DFT results

According to rev-vdW-DF2, the band of the O-H stretch of hydrogen-bonded OH bonded to two Hf (the 2nd highest in wavenumber of 3 such; one mode per cell) at the reacting site before the step O-H* + (O)2HfCl2* → (O)3HfCl* + HCl (earlier: HfCl4 binds at O-H and loses Cl as HCl, then the grafted group loses Cl as HCl to another O-H; one surface proton had also moved) on hydroxylated m-HfO₂(001) with 7.6 bridging OH/nm² (1.1 nm² cell) (remark: such values missed their lab check in r2SCAN+rVV10) has a harmonic wavenumber of 3139 cm-1.
At the r2SCAN+rVV10 level, the band of the rock of CH3 bonded to three Ru (the higher in wavenumber of 2 such; one mode per cell) at the reacting site after the step GaMe3 → GaMe2* + Me* on bare (0001)-oriented Ru (1.0 nm² cell) (remark: such values missed their lab check in r2SCAN+rVV10; the product may have lower forms) shows a harmonic wavenumber of 472 cm-1 and a harmonic wavenumber with D in place of H of 355 cm-1.
At the r2SCAN+rVV10 level, the band of the C-H stretch of CH bonded to two C and O (2 modes per cell) at the reacting site after the step O-SiMe3* + [AlMe2(OiPr)]2 → O-Al2Me3(OiPr)2* + SiMe4 (earlier: SiMe3(NMe2) binds at O-H and loses NMe2 as HNMe2) on α-cristobalite SiO₂(101) surface with 4.9 single silanol groups per nm² (1.6 nm² cell) (remark: such values missed their lab check in r2SCAN+rVV10; the product may have lower forms) shows a harmonic wavenumber (intensity-weighted mean) of 3015 cm-1, an anharmonic wavenumber (Morse estimate) of 2884 cm-1 and a harmonic wavenumber with D in place of H of 2220 cm-1.
At the rev-vdW-DF2 level, the band of the Ga-O stretch of O bonded to Ga and Ti (mixed with the Ti-O stretch of OH bonded to Ga and Ti; Ti-Cl stretch of Cl bonded to Ti; one mode per cell) at the reacting site after the step O-H* + TiCl4 → O-TiCl3* + HCl on amorphous InGaZnO₄ surface model (OH coverage = 6.9 nm⁻²) (1.2 nm² cell) (remark: such values missed their lab check in r2SCAN+rVV10; one small patch, and a learned potential made the glass; the product may have lower forms) shows a harmonic wavenumber of 447 cm-1.
At the r2SCAN+rVV10 level, the band of the Al-O stretch of OH bonded to Al (mixed with the motion of the slab's own bonds; bend of OH bonded to Al; the lower in wavenumber of 2 such; one mode per cell) at the reacting site before the step O-H* + HfCl4 → O-HfCl3* + HCl on amorphous Al₂O₃ surface model (OH coverage = 7.2 nm⁻²) (1.1 nm² cell) (remark: such values missed their lab check in r2SCAN+rVV10; one small patch, and a learned potential made the glass; other bonds also changed, which the equation doesn't show; less sure, as it couples to atoms that were held) shows a harmonic wavenumber of 784 cm-1.
According to rev-vdW-DF2, the band of the antisymmetric deformation of CH3 bonded to N (3 modes per cell) at the reacting site after the step SiMe3(NMe2) → SiMe3* + NMe2* on bare GaAs(110) (1.4 nm² cell) (remark: the product may have lower forms) has a harmonic wavenumber (intensity-weighted mean) of 1445 cm-1.
At the r2SCAN+rVV10 level, a gain peak (mostly the scissor of NH2 bonded to Si) in the infrared difference spectrum (after less before, reacting groups only, field normal to the surface, 20 cm-1 line width) of the step N-H* + Hf(NMe2)4 → N-Hf(NMe2)3* + HNMe2 on β-Si3N4(10-10) with 4.5 NH2 and 4.5 NH per nm² (1.3 nm² cell) (remark: such values missed their lab check in r2SCAN+rVV10; the product may have lower forms) shows a harmonic wavenumber of 1560 cm-1.
At the PBEsol at r2SCAN's lattice level, Be on Ga's site next to a vacancy of N in wurtzite GaN in P63mc (charge 0, C3v symmetry, local vibrational mode: the 3rd highest of 3, in a phonon gap) (remark: its lab check passed, but had no case like this) shows a harmonic wavenumber of 424 cm-1.
According to PBEsol at r2SCAN's lattice, O replacing P neighboring O replacing P (O_P–O_P) in indium(III) phosphide (charge +2, C2v symmetry, local vibrational mode: the 3rd highest of 6, shared by the defect's O and O) (remark: the structure may be metastable in r2SCAN) has a harmonic wavenumber (64-site cell, one k-point) of 370 cm-1.
At the r2SCAN+rVV10 level, the band of the rock of CH3 bonded to Si and W (the lower in wavenumber of 2 such; 3 modes per cell) at the reacting site after the step SiMe3(NMe2) → SiMe3* + NMe2* on bare W(110) (1.1 nm² cell) (remark: such values missed their lab check in r2SCAN+rVV10; the product may have lower forms) shows a harmonic wavenumber (intensity-weighted mean) of 750 cm-1 and a harmonic wavenumber with D in place of H of 581 cm-1.
At the r2SCAN+rVV10 level, the band of the bend of SiH bonded to three Si (mixed with the wag of NH2 bonded to Si; 2 modes per cell) at the reacting site after the step N-H* + SiMe3(NMe2) → N-SiMe3* + HNMe2 on (2×1)-reconstructed Si(100) surface with each dimer capped by one NH₂ and one H and all NH₂ on the same side of the row (1.2 nm² cell) (remark: the product may have lower forms) shows a harmonic wavenumber (intensity-weighted mean) of 615 cm-1 and a harmonic wavenumber with D in place of H of 456 cm-1.
At the rev-vdW-DF2 level, the band of the Zn-O stretch of OH bonded to Hf and Zn (mixed with the Zn-O stretch of O bonded to Hf and Zn; one mode per cell) at the reacting site after the step O-H* + HfCl4 → O-HfCl3* + HCl on OH-terminated wurtzite ZnO(0001) (5.6 bridging OH nm⁻²) (1.1 nm² cell) (remark: such values missed their lab check in r2SCAN+rVV10; the slab has an unscreened polarization field; the product may have lower forms) shows a harmonic wavenumber of 425 cm-1.
At the rev-vdW-DF2 level, the band of the O-H stretch of hydrogen-bonded OH bonded to Si (the 2nd highest in wavenumber of 3 such; one mode per cell) at the reacting site after the step O-H* + HfCl4 → O-HfCl3* + HCl on 4H-SiC(0001) with 1 ML of OH atop the surface Si atoms (1.0 nm² cell) (remark: an idealized termination; the product may have lower forms) shows a harmonic wavenumber of 3380 cm-1.
At the rev-vdW-DF2 level, the band of the umbrella of CH3 bonded to Si (3 modes per cell) at the reacting site after the step SiMe3(NMe2) → SiMe3* + NMe2* on ZrO₂(1̄11) (monoclinic, clean surface) (1.3 nm² cell) (remark: such values missed their lab check in r2SCAN+rVV10; the product may have lower forms) shows a harmonic wavenumber (intensity-weighted mean) of 1231 cm-1.
At the r2SCAN+rVV10 level, the band of the rock of CH3 bonded to N (the 2nd highest in wavenumber of 4 such; one mode per cell) at the reacting site after the step SiMe3(NMe2) → SiMe3* + NMe2* on bare Ge(100), with buckled dimers (p(2×2)) (1.3 nm² cell) (remark: the product may have lower forms) shows a harmonic wavenumber of 1145 cm-1 and a harmonic wavenumber with D in place of H of 920 cm-1.
At the r2SCAN+rVV10 level, the band of the symmetric Hf-Cl stretch of Cl bonded to Hf (mixed with the antisymmetric In-O stretch of OH bonded to three In; one mode per cell) at the reacting site after the step O-H* + HfCl4 → O-HfCl3* + HCl on In₂O₃(111) (bixbyite, hydroxylated, 3.4 bridging OH/nm²) (1.8 nm² cell) (remark: such values missed their lab check in r2SCAN+rVV10; the product may have lower forms; less sure, as it couples to atoms that were held) shows a harmonic wavenumber of 332 cm-1 and a harmonic wavenumber with D in place of H of 327 cm-1.
At the DFT-PBEsol level, the band of the symmetric N-C stretch of CH3 bonded to N (one mode per cell) at the reacting site after the step SiMe3(NMe2) → SiMe3* + NMe2* on Mo(110)-(2×1)-O with O in threefold hollows at half-monolayer coverage (1.1 nm² cell) (remark: such values missed their lab check in r2SCAN+rVV10; the product may have lower forms) shows a harmonic wavenumber of 920 cm-1.